* Ta2Si [I4/mcm], at 4 GPa: WC DOS near E_F (about ±0.2 eV) 0.545 states/eV per atom